Compound, Space group, Method, Remark, ΔEf [eV atom⁻¹]
Sc₃Au₂AlZn₃, "Cm, no. 8", HSE06, doubtful: it includes the strain energy of another functional's geometry, -0.6
Cs2AgGaCl6, Fm-3m, PET-MAD-S 1.6 (machine-learned potential), -, -1.6
NbAlC, P4/nmm, PET-OMAD-S (machine-learned potential), -, -0.3
La₄AlIn₃Se₈, "Cm, no. 8", r2SCAN, -, -1.6
BaPt₂As₂, "I4/mmm, no. 139", vdW-DF3-opt2, doubtful: it includes the strain energy of another functional's geometry, -0.8
ZrAuGa, "F4̄3m, no. 216", PBEsol, -, -0.6
SnGe, "C2/m, no. 12", MACE-MPA-0 (machine-learned potential), -, 0.1
CdHg4SSe4, Imm2, PBEsol, -, -0.3